Hf<sub>2</sub>N<sub>5</sub>Ti<sub>2</sub> (Cmcm, no. 63) by DFT (r2SCAN) => modulus of elasticity in shear 158 GPa, modulus of elasticity 392 GPa
As<sub>2</sub>Cd<sub>3</sub>Ga<sub>2</sub>P<sub>2</sub>S<sub>4</sub>Si<sub>2</sub> (Pc, no. 7) by DFT (r2SCAN) => modulus of elasticity in shear 27 GPa, modulus of elasticity 68 GPa
GaHf<sub>2</sub>InN<sub>2</sub>Sc<sub>2</sub> (P3m1, no. 156) by DFT (r2SCAN) => modulus of elasticity in shear 97 GPa, modulus of elasticity 234 GPa
O<sub>8</sub>PdPt<sub>2</sub>Zn<sub>2</sub> (C2/m, no. 12) by DFT (r2SCAN) => modulus of elasticity in shear 51 GPa, modulus of elasticity 136 GPa
GeSiTi (C2/c, no. 15) by DFT (r2SCAN) => modulus of elasticity in shear 106 GPa, modulus of elasticity 251 GPa
AlPd<sub>2</sub>Sr<sub>2</sub> (Immm, no. 71) by DFT (r2SCAN) => modulus of elasticity in shear 25 GPa, modulus of elasticity 63 GPa
AsGe<sub>5</sub>Te<sub>4</sub> (I4/mmm, no. 139) by r2SCAN+rVV10 => modulus of elasticity in shear 21 GPa, modulus of elasticity 55 GPa
Bi<sub>12</sub>Ir<sub>15</sub>PtS<sub>15</sub>Sb<sub>5</sub> (R3, no. 146) by r2SCAN+rVV10 => modulus of elasticity in shear 84 GPa, modulus of elasticity 210 GPa
CsKRbSb (F-43m, no. 216) by r2SCAN+rVV10 => modulus of elasticity in shear 10 GPa, modulus of elasticity 24 GPa
NiO<sub>4</sub>Pd<sub>3</sub> (Pnnm, no. 58) by r2SCAN+U => modulus of elasticity in shear 43 GPa, modulus of elasticity 120 GPa
NiAs-type FeN (P6<sub>3</sub>/mmc, no. 194) by DFT (r2SCAN) => modulus of elasticity in shear 109 GPa, modulus of elasticity 227 GPa
ordered W<sub>0.5</sub>Mo<sub>0.5</sub>O<sub>3</sub> (P-1, no. 2) by r2SCAN+U => modulus of elasticity in shear 43 GPa, modulus of elasticity 97 GPa